Simulation summary

r2SCAN+rVV10 gives TiV₂S₇ (space group P1̄, triclinic) a formation energy of -1.07 eV/atom.

r2SCAN+rVV10 gives Sc4As2S3 (space group Cm) a ρ of 3.72 g/cc, a formation energy ΔEcp relative to the most competing phases of 35 meV per atom, an E_coh of 5.49 eV/atom and a density of states at the Fermi level of 0.01 per eV per atom.

r2SCAN+rVV10 predicts that PdTl₆Te₂ (space group Fm3̄m, cubic) has a shear modulus of 11 GPa and a modulus of elasticity of 29 GPa.

HSE06 hybrid DFT gives Ba2GeTe2Se2 (space group P21/m) a theoretical minimum direct energy gap of 1.57 eV.

r2SCAN meta-GGA predicts that Li23PdTe12 (space group Pmm2) has a formation energy of -1.13 eV/atom.

r2SCAN meta-GGA predicts that MnP (space group P6₃/mmc, hexagonal) has a ρ of 4.88 g/cc, a formation energy ΔEcp relative to the most competing phases of 60 meV per atom, an E_coh of 3.80 eV/atom and a density of states at the Fermi level of 0.38 per eV per atom. Experiment gives MnP (Pnma) a density of 5.776 g/cm³ (X-ray).

r2SCAN meta-GGA predicts that InGe (space group Fm3̄m, cubic) has a net spin moment of 0.00 Bohr magnetons per atom.

r2SCAN meta-GGA predicts that Mn19Pb4As10 (space group P-3m1) has a magnetisation μ_0M computed with the r²SCAN functional of 0.00 T.

r2SCAN+DMFT at 600 K with a fixed double counting predicts that MnS₂ (space group P4₂/nmc, tetragonal) (double counting: fixed, bands: r2scan, kelvin: 600) has a proportion of states on the magnetic ions at the poorer edge of the DMFT band gap, defined as 0 if the gap is absent or set by a broad band of 0.00 %.

r2SCAN meta-GGA predicts that the (101) surface of Mn2C (space group Pnnm) has an electron work function of 3.55 eV.

r2SCAN meta-GGA predicts that Na₂RuO₄ (space group Fddd, orthorhombic) has a ρ of 3.42 g/cc, a formation energy ΔEcp relative to the most competing phases of 63 meV per atom and an E_coh of 4.24 eV/atom.

r2SCAN meta-GGA gives TaPt3 (space group Pm-3m) a ρ of 20.32 g/cc, a formation energy ΔEcp relative to the most competing phases of 200 meV per atom, an E_coh of 6.82 eV/atom and a density of states at the Fermi level of 1.31 per eV per atom.